We ran r2SCAN+rVV10 on a self-trapped hole polaron in AgGaSiSe4 (space group I-4) (remark: no self-trapped carrier was found) and found that its energy gain of the trapped state over the delocalized state is 0.00 eV.

We ran r²SCAN on a self-trapped hole polaron in ordered Mg0.5Zn0.5S (space group Pmc2_1) (remark: no self-trapped carrier was found) and found that its energy gain of the trapped state over the delocalized state is 0.00 eV.

We ran r²SCAN on a self-trapped hole polaron in (H3O)LiSO4 (space group Pna2_1) and found that its energy gain of the trapped state over the delocalized state is 1.46 eV, its level position above the VBM is 3.36 eV and its lattice deformation energy is 1.90 eV.

When a small electron polaron in SrLa2S2F4 (space group I4/mmm) is calculated with r²SCAN (remark: no self-trapped carrier was found), the energy gain of the trapped state over the delocalized state is 0.00 eV.

When a self-trapped hole polaron in LaCuHf2N4 (space group Cmcm) is calculated with r²SCAN (remark: no self-trapped carrier was found), the energy gain of the trapped state over the delocalized state is 0.00 eV.

When a self-trapped hole polaron in Al4SnSe7 (space group Pc) is calculated with r2SCAN+rVV10, the energy gain of the trapped state over the delocalized state is 0.23 eV, the level position above the VBM is 0.74 eV and the lattice deformation energy is 0.51 eV.

When a small electron polaron in C4H12CaO10 (space group P-1) is calculated with r2SCAN+rVV10, the energy gain of the trapped state over the delocalized state is 0.97 eV, the level position below the CBM is 2.71 eV and the lattice deformation energy is 1.74 eV.

We ran r²SCAN on a self-trapped electron in In2SnO5 (space group Cmcm) (remark: no self-trapped carrier was found) and found that its energy gain of the trapped state over the delocalized state is 0.00 eV.

We ran r²SCAN on a self-trapped hole in NaBa3TaO6 (space group R-3c) and found that its energy gain of the trapped state over the delocalized state is 0.68 eV, its level position above the VBM is 1.92 eV and its lattice deformation energy is 1.24 eV.

We ran r²SCAN on a self-trapped hole in PdSe (space group P42/mbc) (remark: no self-trapped carrier was found) and found that its energy gain of the trapped state over the delocalized state is 0.00 eV.

When a small electron polaron in Hg4BeSe5 (space group I-4) is calculated with r2SCAN+rVV10 (remark: no self-trapped carrier was found), the energy gain of the trapped state over the delocalized state is 0.00 eV.

We ran r2SCAN+rVV10 on a self-trapped hole polaron in ordered Hg0.25Zn0.75Se (space group Pmn2_1) (remark: no self-trapped carrier was found) and found that its energy gain of the trapped state over the delocalized state is 0.00 eV.

We ran r²SCAN on a small electron polaron in indium monoxide (space group I4/mmm) (remark: no self-trapped carrier was found) and found that its energy gain of the trapped state over the delocalized state is 0.00 eV.

We ran r²SCAN on a small electron polaron in Y3BiO7 (space group P-1) and found that its energy gain of the trapped state over the delocalized state is 0.64 eV, its level position below the CBM is 1.60 eV and its lattice deformation energy is 0.96 eV.

We ran r²SCAN on a small electron polaron in TiSi2O6 (space group C2/c) and found that its energy gain of the trapped state over the delocalized state is 0.75 eV, its level position below the CBM is 1.69 eV, its lattice deformation energy is 0.94 eV and its hopping barrier is 0.14 eV.

We ran r²SCAN on a self-trapped hole polaron in CdGaON (space group Pca2_1) (remark: no self-trapped carrier was found) and found that its energy gain of the trapped state over the delocalized state is 0.00 eV.